transition-state theory on r2SCAN+rVV10 (no better than guessing on published processes) predicts that the initial uptake of MoO2Cl2 after the inhibitor aniline (100 Pa; a layer with a one-molecule gap in each cell wherever it stays) on bare Mo(110) versus 4H-SiC(0001), with one H on each top Si atom (precursor at 10 Pa) (remark: this method missed its lab check on sticking probabilities; first steps on ideal surfaces, not a film's selectivity; the limits are for a further step that takes 1 s or no time; this approach missed its lab check on selectivity; uptake on Mo(110) may be too high) has a lower limit of log10 of the uptake rate on Mo(110) over that on H-terminated SiC (400 °C) of 11.3, a lower limit of log10 of the uptake rate on Mo(110) over that on H-terminated SiC (550 °C) of 10.1, a upper limit of log10 of the uptake rate on Mo(110) over that on H-terminated SiC (400 °C) of 12.4 and a upper limit of log10 of the uptake rate on Mo(110) over that on H-terminated SiC (550 °C) of 13.2.